Calculated properties

C₁₇H₁₄Cl₂O₃ [P1̄, no. 2]; r2SCAN+rVV10 shifted to the HSE06 gap; refractive index at 589 nm for light polarized at 17° to a: 1.64; 589 nm refractive index for polarization 22° off the c-axis: 1.95; refractive index at 589 nm nearly normal to the ac plane: 2.65
C11H11F2NO3 [P21]; r2SCAN+rVV10 shifted to the HSE06 gap; refractive index at 589 nm for light polarized at 34° to a: 1.59; refractive index along the b axis at 589 nm: 1.72; 589 nm refractive index for polarization 33° off the c-axis: 1.77
RbYMnSe₃ [Cmcm, no. 63]; r2SCAN+rVV10 shifted to the HSE06 gap; refractive index at 589 nm for light polarized along a: 2.46; refractive index along the b axis at 589 nm: 2.25; refractive index n in the crystallographic c direction at λ = 589 nm: 2.51
SrAu₂SnS₄ [I222, no. 23]; r2SCAN+rVV10 shifted to the HSE06 gap; refractive index at 589 nm for light polarized along a: 2.87; refractive index along the b axis at 589 nm: 2.63; refractive index n in the crystallographic c direction at λ = 589 nm: 2.83
Nd₄PdO₇ [P1̄, no. 2]; r2SCAN shifted to the HSE06 gap; refractive index for 589 nm light polarised at an angle of 28° to the b-axis: 2.07; refractive index at 589 nm for light polarized at 26° to a: 2.22; refractive index n in the crystallographic c direction at λ = 589 nm: 2.37
Ba₂HoTaO₆ (barium holmium tantalate) [I4/m, no. 87]; r2SCAN shifted to the HSE06 gap; real part of the refractive index at 589 nm with the electric field perpendicular to c: 2.05; refractive index n in the crystallographic c direction at λ = 589 nm: 2.06
KRa₂Cr₂F₁₁ [I4/mmm, no. 139]; r2SCAN+U shifted to the HSE06 gap; real part of the refractive index at 589 nm with the electric field perpendicular to c: 1.50; refractive index n in the crystallographic c direction at λ = 589 nm: 1.49
CaHf(PO₄)₂ [C2/m, no. 12]; r2SCAN shifted to the HSE06 gap; refractive index along the b axis at 589 nm: 1.67; refractive index at 589 nm for light polarized at 40° to a: 1.70; 589 nm refractive index for polarization 41° off the c-axis: 1.72
Pd₂V₂O₇ [C2/c, no. 15]; r2SCAN shifted to the HSE06 gap; refractive index at 589 nm for light polarized along a: 2.00; refractive index at 589 nm normal to the ab plane: 2.56; refractive index along the b axis at 589 nm: 2.58
Be₂As₂O₇ [C2/c, no. 15]; r2SCAN shifted to the HSE06 gap; index of refraction at 589 nm approximately perpendicular to the bc-plane: 1.71; 589 nm refractive index for polarization 3° off the c-axis: 1.72; refractive index along the b axis at 589 nm: 1.74
C₁₂H₁₄N₂O₄Zn [P1̄, no. 2]; r2SCAN+rVV10 shifted to the HSE06 gap; refractive index at 589 nm for light polarized at 31° to a: 1.54; refractive index for 589 nm light polarised at an angle of 39° to the b-axis: 1.91; refractive index at 589 nm for light polarized at 59° to a: 2.59
BaAg2SiTe2S2 [C2]; r2SCAN+rVV10 shifted to the HSE06 gap; refractive index along the b axis at 589 nm: 2.83; refractive index at 589 nm for light polarized at 29° to a: 2.90; 589 nm refractive index for polarization 12° off the c-axis: 3.07
Rb₃CdBr₅ [I4/mcm, no. 140]; r2SCAN+rVV10 shifted to the HSE06 gap; real part of the refractive index at 589 nm with the electric field perpendicular to c: 1.76; refractive index n in the crystallographic c direction at λ = 589 nm: 1.77
NiScF₅ [C2/c, no. 15]; r2SCAN+U shifted to the HSE06 gap; refractive index n in the crystallographic c direction at λ = 589 nm: 1.51; refractive index along the b axis at 589 nm: 1.53; n(589 nm) for E ⊥ bc: 1.57
Cs2RbTaPo4 [I-42m]; r2SCAN shifted to the HSE06 gap+SOC; real part of the refractive index at 589 nm with the electric field perpendicular to c: 2.86; refractive index n in the crystallographic c direction at λ = 589 nm: 2.89
MnV₃O₈ [C2, no. 5]; r2SCAN+U shifted to the HSE06 gap; 589 nm refractive index for polarization 23° off the c-axis: 2.00; refractive index at 589 nm for light polarized at 23° to a: 2.02; refractive index along the b axis at 589 nm: 2.04